AuSb7Te (P3m1) / r2SCAN, from the optical spectrum / conduction-electron plasma energy: 3.83 eV
Pd2SrSi2 (#129) / r2SCAN, from the optical spectrum / conduction-electron plasma energy: 5.19 eV
post-perovskite RhCaO3, wavelength: 633, thickness: 10 / PBEsol, from the optical spectrum / conduction-electron plasma energy: 1.40 eV
Sn3Pt2NiMg3 (#119), wavelength: 633, thickness: 10 / r2SCAN, from the optical spectrum / conduction-electron plasma energy: 6.52 eV
Cu2NaS2 (#164) / r2SCAN+rVV10, from the optical spectrum / conduction-electron plasma energy: 2.87 eV
Zn17Th2 (#166) / r2SCAN, from the optical spectrum / conduction-electron plasma energy: 3.96 eV
TiMo2C (I4/mmm), wavelength: 450, thickness: 10 / PBE, from the optical spectrum / conduction-electron plasma energy: 3.97 eV
Pt2K2B (#227), wavelength: 633, thickness: 10 / PBEsol, from the optical spectrum / conduction-electron plasma energy: 3.21 eV
Au2PtK3 (#63) / r2SCAN+rVV10, from the optical spectrum / conduction-electron plasma energy: 4.23 eV
Au2Mg2Ca3Te2 (#166) / r2SCAN+rVV10, from the optical spectrum / conduction-electron plasma energy: 2.72 eV
barium diazenide (#152), wavelength: 633, thickness: 10 / r2SCAN, from the optical spectrum / conduction-electron plasma energy: 3.87 eV
Al16Au7Li6 (#225), wavelength: 633, thickness: 10 / PBEsol, from the optical spectrum / conduction-electron plasma energy: 3.13 eV